First-principles data

According to CCSD(T) with measured sublimation enthalpies, the reaction Mo(CH2CHCH2)Cp(CO)2(g) + 14/3 O3(g) → Mo(s) + 6 CO2(g) + 4 CO(g) + 5 H2(g) has a 298 K reaction enthalpy of -34.77 eV. At the CCSD(T) with measured sublimation enthalpies level, the reaction Ru(C6H6)(chd)(g) + 5 CH3CH2OH(g) → Ru(s) + 5 CH3CHO(g) + 6 C2H4(g) (chd: 1,3-cyclohexadiene) shows a 298 K reaction enthalpy of 4.27 eV. At the ωB97M-V with measured sublimation enthalpies level, the reaction RhH(PF3)4(g) + 4 O3(g) → Rh(s) + 4 POF3(g) + 1/2 H2(g) + 4 O2(g) (remark: this method missed its lab check) shows a 298 K reaction enthalpy of -17.64 eV.